First-principles data

When rhombohedral VAg3S3Se (space group R3m) is calculated with LDA+U, the calculated Eg is 0.98 eV.

When Sn2Cd3SeTe4 (space group R-3m) (on the lattice of Sn2Ge3SeTe4) is calculated with rVV10, the avg. NN distance rNN is 3.088 Å and the average distance from the Cd site to its 3 nearest neighbors is 3.081 Å.